{"compound": "amorphous InGaO_x (In/Ga = 1/5)", "system": "Ga atom (neighbours O at 1.86, 1.88 and 1.92 Å; H at 1.54 Å; nearest metal Ga at 3.16 Å; 1.54 Å from the defect) at an O vacancy holding one H (charge -1; as H on metal; the missing O was bonded to 1 In and 2 Ga; nearest metals Ga at 1.7 Å, In at 1.9 Å, Ga at 2.1 Å, Ga at 3.1 Å and Ga at 3.6 Å)", "method": "LAK on r2SCAN geometries", "remark": "such values missed their lab check; a learned potential made the glass; metals trap two of the electrons, and in HSE06 such forms are almost never as stable as charge +1", "quadrupole interaction constant C_Q of the ⁷¹Ga nucleus [MHz]": -23.2, "EFG asymmetry parameter η": 0.52}
{"compound": "amorphous GaZnO_x (Ga/Zn = 5/1)", "system": "Ga atom (bonded to 4 O at 1.82 to 1.87 Å) (the lower in coupling of 2 such), defect-free, melt-quenched sample 5", "method": "HSE06 on r2SCAN geometries", "remark": "such values missed their lab check; a learned potential made the glass", "quadrupole interaction constant C_Q of the ⁷¹Ga nucleus [MHz]": 10.9}
{"compound": "amorphous InGaZnO_x (In/Ga/Zn molar ratio 1/4/1)", "system": "Ga atom (bonded to 4 O at 1.81 to 1.94 Å), defect-free, melt-quenched sample 5", "method": "HSE06 on r2SCAN geometries", "remark": "such values missed their lab check; a learned potential made the glass", "quadrupole interaction constant C_Q of the ⁷¹Ga nucleus [MHz]": 18.0}